4H-SiC (P63mc), vanadium (V, which isn't a vacancy) on Si's site next to interstitial H, 4H polytype, charge -1, spin 1/2, on the hexagonal site of Si, about Cs symmetry, nucleus: Si with 4 C at 1.85 to 1.89 Å, 3.09 Å from the atom with the most spin, mean of 2 alike by PBEsol on HSE06 geometries (remark: a mean over unlike nuclei or directions) => net spin on the atom (in its Voronoi cell) 0.006 electrons
baddeleyite-type hafnium oxide, Lu-W pair (Lu_{Hf}–W_{Hf}), charge 0, spin 1/2, about C1 symmetry, nucleus: Hf with 7 O at 2.04 to 2.32 Å, 3.41 Å from the atom with the most spin by r²SCAN on HSE06 geometries => net spin on the atom (in its Voronoi cell) 0.010 electrons